Mg2YAg3 (P4/mmm) by r2SCAN+SOC -> formation enthalpy -0.24 eV/atom
CaVZnF6 (P312), +2.4% biaxial strain in the (0001) plane by MACE-MPA-0 (machine-learned potential) -> min. optical phonon freq. at Γ (imag. as negative) 115.1 cm^-1
Ca2GeI6 (R-3m) by PET-OMAD-S+D3(BJ) (machine-learned potential) -> min. optical phonon freq. at Γ (imag. as negative) 18.75 cm^-1
VPdGa2 (P4/mmm) by DFT-r2SCAN -> basal-plane ρλ 14.40 10⁻¹⁶ Ω m², ρ_0λ along c 9.021 10⁻¹⁶ Ω m²
KBa2AsO5 (Immm) by DFT-PBEsol -> electron effective mass 0.53 mₑ
PbSi6C (P-42m) by MS2 -> density of states within about 0.2 eV of the Fermi energy 0.116 states/eV per atom
YInW2O8 (P-3m1) by DFT-r2SCAN -> volume per atom 19.3 Å3/atom
Zr5Mo (C2/m), ε_biax = -1.2% in the (001) plane by r2SCAN+D3(BJ)-ATM -> volume per atom 21.3 Å3/atom
In3P2Sb (Imm2) by DFT-r2SCAN -> volume per atom 28.6 Å3/atom
Mg2NiCu3 (R-3m) by DFT-PBEsol (remark: without LO-TO splitting) -> highest phonon wavenumber at q = 0 (without LO–TO splitting) 327 cm^-1
ZrPd2Au (I4/mmm), under 20 GPa pressure by r2SCAN+SOC -> volume per atom 15.3 Å3/atom
Hf3ScTi4Sb4 (I4mm) by DFT-PBEsol (remark: without LO-TO splitting) -> highest phonon wavenumber at q = 0 (without LO–TO splitting) 315 cm^-1
TaTiSi2C4 (P3m1) by DFT-HSE06 -> density of states within about 0.2 eV of the Fermi energy 0.221 states/eV per atom
Hg2SnSiAs4 (I-42m) by SevenNet-0 (machine-learned potential) -> Voigt–Reuss–Hill shear modulus 12.30 GPa, Young's modulus (Voigt–Reuss–Hill average) 34.02 GPa, stiffness matrix element C11 59.30 GPa, stiffness matrix element C12 42.19 GPa, stiffness matrix element C13 42.54 GPa, stiffness matrix element C33 62.71 GPa
CsNO2 (Cm) by PBEsol+D3(BJ) -> formation enthalpy -1.19 eV/atom; vs observed: CsNO2 (Pm-3m): formation enthalpy -85 kcal/mol, or -0.921 eV/atom (298 K)
HfHgSe2 (R-3m) by DFT-HSE06 -> theoretical energy gap 0.69 eV